According to DD-RSH-CAM, the point defect Be_Zr in ZrSiO4 (I41/amd, no. 141) (remark: a charge may not be stable) has a luminescence band width at 300 K for capture of an electron by the defect with charge -1 of 0.90 eV. At the DD-RSH-CAM level, the point defect Pd_Zn in MgZnO2 (Pmc21, no. 26) (ordered phase of the alloy) shows a luminescence band width at 300 K for capture of an electron by the defect with charge +1 of 0.69 eV.